With PET-OMat-S (machine-learned potential), we obtain for La2ScAlO6 (lanthanum scandium aluminum oxide) (P4/mmm) (at p = 5 GPa) an average volume per atom of 12 Å^3/atom. With PET-OMat-S (machine-learned potential), we obtain for Mg3Cd3Sb4 (P-42m) an E_f of -0.1 eV/atom. With DFT (r2SCAN), we obtain for SnGeCO (P3m1) an average volume per atom of 15 Å^3/atom. With DFT (PBE), we obtain for RbHgF3 (rubidium mercury fluoride) (Pm-3m) (biaxially strained by +1% in the (001) plane) a D_calc of 5.684 g/cm^3, an average nearest-neighbor distance ⟨dNN⟩ of 2.508 angstrom, a min. F–1NN distance of 2.296 angstrom, a maximum first-shell F–neighbour separation r_max of 2.336 angstrom and a (001) out-of-plane strain of -0.731 %. With DFT (PBEsol), we obtain for YGaAl2N4 (yttrium gallium aluminum nitride) (P3m1) (remark: without LO-TO splitting) an ω_max(Γ) of 786 1/cm. With DFT (PBEsol), we obtain for TiSi5N8 (F-43m) a c44 of 230.2 GPa, a polycrystalline Poisson's ratio ν (Hill average) of 0.241, a polycrystalline longitudinal elastic wave velocity vl of 11.35 km s⁻¹, a vt (polycrystal) of 6.629 km s⁻¹ and an elastic Debye temperature θD of 1062 K. Calculations on Pb2InNbO6 (lead indium niobium oxide) (Amm2) with MACE-MPA-0 (machine-learned potential) yield a compression modulus of 81 GPa. With r²SCAN+D4, we obtain for GaAl4P4As (R3m) (at p = 8 GPa) a low-frequency dielectric constant of 10.